formula  symmetry  case  measured  method  remark  result
carbon  Fd-3m  (111) slab, 4.1 Å film, hydrogen-capped  -  LAK  -  ionisation energy 4.21 eV
NiPdSi2  Pmn2_1  neutral N interstitial, 32-atom cell  -  r2SCAN meta-GGA  -  DOS near EF (about ±0.4 eV) 0.251 states/eV per atom
ordered ZnTe0.25S0.25Se0.5  Pm  -  -  MACE-MPA-0 (machine-learned potential)  -  bulk modulus 53 GPa
AsLiRh2  Fm-3m  (110) slab, 6.2 Å film  -  r2SCAN meta-GGA  -  work function φ 3.80 eV
A-type lutetia  P-3m1  -  Lu2O3 (Ia-3): formation enthalpy -449.8 kcal/mol (298 K)  PBE+D3(BJ)  doubtful: it includes the strain energy of another functional's geometry  ΔHf -3.56 eV/atom
zinc oxide  -  -  formation enthalpy -350.5 kJ/mol (hexagonal, 298 K)  GGA-PBEsol  -  ΔHf -1.49 eV/atom
CTi2Zr  P6_3/mmc  (11-20) slab, 4.5 Å film  -  PW91  -  work function φ 2.78 eV
Ge2HSi  -  freestanding sheet, with F for the outermost H  -  GGA-PBEsol  -  electron affinity (EA) 6.32 eV
karrooite (magnesium dititanate)  Cmcm  (001) slab, 15.2 Å film  -  GGA-PBE  -  average distance from each atom to its closest neighbor 1.868 Å; geometric slab thickness excluding atomic radii 14.15 Å; shortest interatomic distance 1.685 Å
chromium disilicide  I4/mmm  (110) slab, 10.8 Å film  -  r2SCAN meta-GGA  doubtful  DOS near EF (about ±0.2 eV) 0.513 states/eV per atom
MoSTe  P-3m1  freestanding sheet, 1 layer  -  PET-OMat-S+D3(BJ) (machine-learned potential)  -  cleavage energy 0.54 J m⁻²
Mo4W3  C2/m  -  -  EAM (force field)  without LO-TO splitting  highest optical phonon frequency at Γ 270 cm⁻¹
FePdSi4  R-3m  -  -  DFT-LDA  doubtful: it includes the strain energy of another functional's geometry  ΔHf -0.42 eV/atom
rubidium auride  Pm-3m  (110) slab, 8.9 Å film  -  TPSS  -  ionisation energy 3.64 eV
LiNbO3-type zinc metagermanate  R3c  (11-20) slab, 10.1 Å film  -  GGA-PBEsol  -  electron affinity (EA) 5.85 eV
CoNi  R-3m  (11-20) slab, 7.3 Å film  -  PET-OMat-S (machine-learned potential)  -  surface energy per unit area 2.45 J m⁻²